According to scalar-relativistic MP2, a pair of neutral O and Cd atoms in vacuum (collision: head-on, energy: CM frame, electronic state: lowest found) (remark: not checked against measurements) has a r_min(E = 1 eV) of 1.542 Å, a r_min(E = 3 eV) of 1.461 Å, a r_min(E = 10 eV) of 1.309 Å, a r_min(E = 30 eV) of 1.119 Å, a r_min(E = 100 eV) of 0.876 Å and a r_min(E = 300 eV) of 0.663 Å.

According to scalar-relativistic r2SCAN, a pair of neutral Ne and Kr atoms in vacuum (collision: head-on, energy: CM frame, electronic state: lowest found) (remark: this method missed its lab check on noble gases' repulsion below 80 eV) has a r_min(E = 1000 eV) of 0.4517 Å and a r_min(E = 3000 eV) of 0.2955 Å.

At the scalar-relativistic PBE0 level, a pair of neutral Kr and Pt atoms in vacuum (collision: head-on, energy: CM frame, electronic state: lowest found) (remark: not checked against measurements; lacks spin-orbit coupling, which matters here) shows a r_min(E = 1 eV) of 2.033 Å, a r_min(E = 3 eV) of 1.879 Å, a r_min(E = 10 eV) of 1.667 Å, a r_min(E = 30 eV) of 1.442 Å and a r_min(E = 100 eV) of 1.179 Å.

According to scalar-relativistic Hartree-Fock, a pair of neutral C and Al atoms in vacuum (collision: head-on, energy: CM frame, electronic state: lowest found) (remark: not checked against measurements) has a r_min(E = 1 eV) of 1.473 Å, a r_min(E = 3 eV) of 1.392 Å, a r_min(E = 10 eV) of 1.215 Å, a r_min(E = 30 eV) of 0.956 Å, a r_min(E = 100 eV) of 0.662 Å and a r_min(E = 300 eV) of 0.4594 Å.

According to scalar-relativistic PBE0, a pair of neutral Ge and Ta atoms in vacuum (collision: head-on, energy: CM frame, electronic state: lowest found) (remark: not checked against measurements; lacks spin-orbit coupling, which matters here) has a r_min(E = 1 eV) of 1.854 Å, a r_min(E = 3 eV) of 1.774 Å, a r_min(E = 10 eV) of 1.607 Å, a r_min(E = 30 eV) of 1.389 Å and a r_min(E = 100 eV) of 1.123 Å.

According to scalar-relativistic CCSD(T), a pair of neutral Pd and Sn atoms in vacuum (collision: head-on, energy: CM frame, electronic state: lowest found) (remark: not checked against measurements) has a r_min(E = 1 eV) of 1.902 Å, a r_min(E = 3 eV) of 1.830 Å, a r_min(E = 10 eV) of 1.677 Å, a r_min(E = 30 eV) of 1.479 Å, a r_min(E = 100 eV) of 1.220 Å and a r_min(E = 300 eV) of 0.966 Å.

According to scalar-relativistic MP2, a pair of neutral Ag and Ba atoms in vacuum (collision: head-on, energy: CM frame, electronic state: lowest found) (remark: not checked against measurements; less sure, as one determinant describes the pair poorly) has a r_min(E = 10 eV) of 1.784 Å and a r_min(E = 30 eV) of 1.519 Å.

According to scalar-relativistic LDA, a pair of neutral Mg and Pb atoms in vacuum (collision: head-on, energy: CM frame, electronic state: lowest found) (remark: not checked against measurements; lacks spin-orbit coupling, which matters here) has a r_min(E = 1 eV) of 2.051 Å, a r_min(E = 3 eV) of 1.896 Å, a r_min(E = 10 eV) of 1.633 Å, a r_min(E = 30 eV) of 1.349 Å and a r_min(E = 100 eV) of 1.055 Å.

At the scalar-relativistic Hartree-Fock level, an isolated pair of neutral V and Cd atoms (lowest electronic state found, head-on collision, by centre-of-mass energy) (remark: not checked against measurements) shows a r_min(E = 1000 eV) of 0.605 Å and a r_min(E = 3000 eV) of 0.4201 Å.

At the scalar-relativistic ωB97M-V level, a pair of neutral Tc and Cs atoms in vacuum (collision: head-on, energy: CM frame, electronic state: lowest found) (remark: not checked against measurements) shows a r_min(E = 1000 eV) of 0.716 Å and a r_min(E = 3000 eV) of 0.515 Å.

At the scalar-relativistic LDA level, a pair of neutral Rb and Xe atoms in vacuum (collision: head-on, energy: CM frame, electronic state: lowest found) (remark: not checked against measurements) shows a r_min(E = 1 eV) of 2.722 Å, a r_min(E = 3 eV) of 2.406 Å, a r_min(E = 10 eV) of 2.028 Å, a r_min(E = 30 eV) of 1.666 Å, a r_min(E = 100 eV) of 1.277 Å and a r_min(E = 300 eV) of 0.966 Å.

According to scalar-relativistic PBE0, a pair of neutral Zr and Tl atoms in vacuum (collision: head-on, energy: CM frame, electronic state: lowest found) (remark: not checked against measurements) has a r_min(E = 300 eV) of 0.983 Å, a r_min(E = 1000 eV) of 0.736 Å and a r_min(E = 3000 eV) of 0.535 Å.

At the scalar-relativistic PBE0 level, a pair of neutral N and Ca atoms in vacuum (collision: head-on, energy: CM frame, electronic state: lowest found) (remark: not checked against measurements) shows a r_min(E = 1 eV) of 1.457 Å, a r_min(E = 3 eV) of 1.349 Å, a r_min(E = 10 eV) of 1.149 Å, a r_min(E = 30 eV) of 0.948 Å, a r_min(E = 100 eV) of 0.736 Å and a r_min(E = 1000 eV) of 0.3381 Å.

According to scalar-relativistic Hartree-Fock, a pair of neutral He and Cr atoms in vacuum (collision: head-on, energy: CM frame, electronic state: lowest found) (remark: not checked against measurements) has a r_min(E = 1 eV) of 1.715 Å, a r_min(E = 3 eV) of 1.377 Å, a r_min(E = 10 eV) of 1.078 Å, a r_min(E = 30 eV) of 0.817 Å, a r_min(E = 100 eV) of 0.548 Å and a r_min(E = 300 eV) of 0.3673 Å.

According to scalar-relativistic PBE0, a pair of neutral O and Ag atoms in vacuum (collision: head-on, energy: CM frame, electronic state: lowest found) (remark: not checked against measurements) has a r_min(E = 1000 eV) of 0.4551 Å and a r_min(E = 3000 eV) of 0.2951 Å.

According to scalar-relativistic CCSD(T), an isolated pair of neutral B and Cs atoms (lowest electronic state found, head-on collision, by centre-of-mass energy) (remark: not checked against measurements) has a r_min(E = 1 eV) of 2.013 Å, a r_min(E = 3 eV) of 1.796 Å, a r_min(E = 10 eV) of 1.487 Å, a r_min(E = 30 eV) of 1.208 Å, a r_min(E = 100 eV) of 0.901 Å and a r_min(E = 300 eV) of 0.640 Å.

At the scalar-relativistic CCSD(T) level, an isolated pair of neutral Bi atoms (lowest electronic state found, head-on collision, by centre-of-mass energy) (remark: not checked against measurements; lacks spin-orbit coupling, which matters here) shows a r_min(E = 1 eV) of 2.151 Å, a r_min(E = 3 eV) of 2.062 Å, a r_min(E = 10 eV) of 1.880 Å, a r_min(E = 30 eV) of 1.646 Å, a r_min(E = 100 eV) of 1.358 Å and a r_min(E = 300 eV) of 1.101 Å.

At the scalar-relativistic CCSD(T) level, a pair of neutral Mo and Pt atoms in vacuum (collision: head-on, energy: CM frame, electronic state: lowest found) (remark: not checked against measurements; lacks spin-orbit coupling, which matters here) shows a r_min(E = 1 eV) of 1.807 Å, a r_min(E = 3 eV) of 1.740 Å, a r_min(E = 10 eV) of 1.600 Å, a r_min(E = 30 eV) of 1.417 Å and a r_min(E = 100 eV) of 1.181 Å.

According to scalar-relativistic ωB97M-V, an isolated pair of neutral Cl and Cs atoms (lowest electronic state found, head-on collision, by centre-of-mass energy) (remark: not checked against measurements) has a r_min(E = 1000 eV) of 0.593 Å and a r_min(E = 3000 eV) of 0.4006 Å.

According to scalar-relativistic Hartree-Fock, a pair of neutral C and Co atoms in vacuum (collision: head-on, energy: CM frame, electronic state: lowest found) (remark: not checked against measurements) has a r_min(E = 3 eV) of 1.399 Å, a r_min(E = 10 eV) of 1.145 Å, a r_min(E = 30 eV) of 0.903 Å, a r_min(E = 100 eV) of 0.695 Å, a r_min(E = 300 eV) of 0.523 Å and a r_min(E = 1000 eV) of 0.3383 Å.

According to scalar-relativistic LDA, a pair of neutral Ni and Lu atoms in vacuum (collision: head-on, energy: CM frame, electronic state: lowest found) (remark: not checked against measurements) has a r_min(E = 1 eV) of 1.583 Å, a r_min(E = 3 eV) of 1.532 Å, a r_min(E = 10 eV) of 1.417 Å, a r_min(E = 30 eV) of 1.256 Å, a r_min(E = 100 eV) of 1.041 Å and a r_min(E = 300 eV) of 0.839 Å.

At the scalar-relativistic r2SCAN level, a pair of neutral Mo and Hf atoms in vacuum (collision: head-on, energy: CM frame, electronic state: lowest found) (remark: not checked against measurements; lacks spin-orbit coupling, which matters here) shows a r_min(E = 1 eV) of 1.760 Å, a r_min(E = 3 eV) of 1.691 Å, a r_min(E = 10 eV) of 1.550 Å, a r_min(E = 30 eV) of 1.371 Å and a r_min(E = 100 eV) of 1.144 Å.

At the scalar-relativistic CCSD(T) level, a pair of neutral Si and Xe atoms in vacuum (collision: head-on, energy: CM frame, electronic state: lowest found) (remark: not checked against measurements) shows a r_min(E = 1000 eV) of 0.566 Å.

At the scalar-relativistic r2SCAN level, an isolated pair of neutral Cr and Mn atoms (lowest electronic state found, head-on collision, by centre-of-mass energy) (remark: not checked against measurements) shows a r_min(E = 1 eV) of 1.670 Å, a r_min(E = 3 eV) of 1.432 Å, a r_min(E = 10 eV) of 1.253 Å, a r_min(E = 30 eV) of 1.085 Å, a r_min(E = 100 eV) of 0.876 Å and a r_min(E = 300 eV) of 0.688 Å.

According to scalar-relativistic LDA, a pair of neutral N and Ir atoms in vacuum (collision: head-on, energy: CM frame, electronic state: lowest found) (remark: not checked against measurements) has a r_min(E = 300 eV) of 0.664 Å, a r_min(E = 1000 eV) of 0.4659 Å and a r_min(E = 3000 eV) of 0.3143 Å.

According to scalar-relativistic MP2, an isolated pair of neutral C and Zr atoms (lowest electronic state found, head-on collision, by centre-of-mass energy) (remark: not checked against measurements) has a r_min(E = 3000 eV) of 0.2515 Å.

At the scalar-relativistic Hartree-Fock level, a pair of neutral Be and Y atoms in vacuum (collision: head-on, energy: CM frame, electronic state: lowest found) (remark: not checked against measurements) shows a r_min(E = 1000 eV) of 0.3478 Å and a r_min(E = 3000 eV) of 0.2036 Å.

At the scalar-relativistic PBE0 level, a pair of neutral Ca and Cr atoms in vacuum (collision: head-on, energy: CM frame, electronic state: lowest found) (remark: not checked against measurements) shows a r_min(E = 1 eV) of 2.231 Å, a r_min(E = 3 eV) of 1.849 Å, a r_min(E = 10 eV) of 1.464 Å, a r_min(E = 30 eV) of 1.198 Å, a r_min(E = 100 eV) of 0.921 Å and a r_min(E = 300 eV) of 0.697 Å.

According to scalar-relativistic CCSD(T), a pair of neutral Na and Nb atoms in vacuum (collision: head-on, energy: CM frame, electronic state: lowest found) (remark: not checked against measurements; less sure, as one determinant describes the pair poorly) has a r_min(E = 1 eV) of 2.081 Å, a r_min(E = 3 eV) of 1.843 Å and a r_min(E = 10 eV) of 1.528 Å.

According to scalar-relativistic r2SCAN, a pair of neutral Ga and Mo atoms in vacuum (collision: head-on, energy: CM frame, electronic state: lowest found) (remark: not checked against measurements) has a r_min(E = 1 eV) of 1.969 Å, a r_min(E = 3 eV) of 1.832 Å, a r_min(E = 10 eV) of 1.600 Å, a r_min(E = 30 eV) of 1.359 Å, a r_min(E = 100 eV) of 1.081 Å and a r_min(E = 300 eV) of 0.836 Å.

According to scalar-relativistic PBE0, an isolated pair of neutral Ge and Cs atoms (lowest electronic state found, head-on collision, by centre-of-mass energy) (remark: not checked against measurements) has a r_min(E = 1 eV) of 2.304 Å, a r_min(E = 3 eV) of 2.090 Å, a r_min(E = 10 eV) of 1.799 Å, a r_min(E = 30 eV) of 1.507 Å, a r_min(E = 100 eV) of 1.181 Å and a r_min(E = 300 eV) of 0.912 Å.

According to scalar-relativistic PBE0, a pair of neutral Ru and W atoms in vacuum (collision: head-on, energy: CM frame, electronic state: lowest found) (remark: not checked against measurements) has a r_min(E = 300 eV) of 0.941 Å, a r_min(E = 1000 eV) of 0.717 Å and a r_min(E = 3000 eV) of 0.528 Å.